First-principles data

Within optB88-vdW, Nb3WO8 (Cmmm) (at 3 GPa) is found to have a calculated electronic band gap of 0.0 eV.

trigonal ordered PbGe<sub>2.5</sub>Si<sub>2.5</sub> (P3m1, #156) (biaxial ε<sub>∥</sub> = -0.8%, (0001) plane) was studied in LAK, where its calculated electronic band gap equals 0.0 eV.